[SevenNet-l3i5 (machine-learned potential)] Ni4GeSi3 (R3), +0.5% biaxial strain in the (0001) plane: energy relative to the unstrained cell = 0.230 meV/atom, mean in-plane stress, positive in tension = 0.605 GPa
[LAK] Pb₃HfZr₂O₉ (P3m1, no. 156), +1.5% biaxial strain in the (0001) plane: energy relative to the unstrained cell = 5.479 meV/atom, mean in-plane stress, positive in tension = 4.135 GPa
[MACE-MPA-0 (machine-learned potential)] GePb3C3Sn (Pmm2), -0.75% uniaxial strain along [100]: volume = 21 Å³ per atom
[MACE-MPA-0 (machine-learned potential)] CrMoO₆ (P4/mmm, no. 123): lowest optical phonon at the zone centre (negative if imaginary) = -429.4 cm⁻¹
[Vashishta (force field)] 2H-SiC (P6₃mc, no. 186), -1.5% biaxial strain in the (0001) plane: energy relative to the unstrained cell = 6.775 meV/atom, mean in-plane stress, positive in tension = -7.299 GPa
[HSE06 hybrid DFT] ZnSnO₂ (Imma, no. 74): calculated smallest direct gap = 2.693 eV
[BLYP] Nb₄Ir₃P₈ (P-4m2, no. 115): density of states within about 0.4 eV of the Fermi level = 0.442 states/eV per atom
[DFT (PBEsol)] Cs₂HfZrBr₆ (P-3m1, no. 164): formation energy = -1.5 eV per atom
[DFT-LDA] Cd₄Hg₂STe₅ (P3m1, no. 156), -1% uniaxial strain along [0001]: energy relative to the unstrained cell = 0.569 meV/atom, uniaxial stress, positive in tension = -0.568 GPa
[PBE+D4] HgZnS₂ (P3m1, no. 156): hole mass (harmonic mean over directions) = 0.173 m_e
[PW91] RuCuAl4 (P4/nmm), -1% biaxial strain in the (001) plane: volume = 16 Å³ per atom
[PBEsol+SOC] TaWRu₃Co₃ (P4mm, no. 99): calculated band gap = 0.0 eV
[HSE06@PBE] MgZnSe₂ (P6₃mc, no. 186), at 8 GPa: calculated smallest direct gap = 3.266 eV
[PET-OMAD-S (machine-learned potential)] Pt4Si3Ge (Pm), -3% biaxial strain in the (001) plane: energy relative to the unstrained cell = 22.57 meV/atom, mean in-plane stress, positive in tension = -8.001 GPa
[r2SCAN meta-GGA] Ga₃P₂As (Imm2, no. 44): shear modulus (Hill average) = 54.39 GPa, Young's modulus (Hill average) = 133.8 GPa, Poisson's ratio (Hill average) = 0.230, Vickers hardness (empirical estimate) = 8.213 GPa, longitudinal speed of sound in a polycrystal = 5.835 km/s
[DFT (PBE)] LiAg₃Cl₄ (C2/m, no. 12), +3% biaxial strain in the (001) plane: longest distance from Li to its first shell of neighbours = 2.729 Å, strain normal to the (001) plane = -3.582 %